According to transition-state theory on HSE06-D3(BJ) on r²SCAN+rVV10 geometries, an individual N2 molecule on an unsupported graphene monolayer containing a single-ring six-vacancy cluster with 6 O_C substitutions on its rim (remark: not checked against measurements; rough, by a factor of ten or more; no tunnelling) has a log10 of the through-sheet barrier-crossing rate (s⁻¹ per pore, from the gas phase at 1 bar, 25 °C) of 2.2 and a log10 of the through-sheet barrier-crossing rate (s⁻¹ per pore, from the gas phase at 1 bar, 400 °C) of 4.1.
According to transition-state theory on HSE06-D3(BJ) on r²SCAN+rVV10 geometries, one HCl molecule on free-standing monolayer h-BN with a ten-atom hole (two fused rings) whose 8 rim atoms each carry one H (the relaxed defect's two sides differ, and one is called the upper) (remark: not checked against measurements; rough, by a factor of ten or more; no tunnelling) has a log10 of the through-sheet barrier-crossing rate (s⁻¹ per pore, from the gas phase at 1 bar, 25 °C) of -0.3 and a log10 of the through-sheet barrier-crossing rate (s⁻¹ per pore, from the gas phase at 1 bar, 400 °C) of 3.1.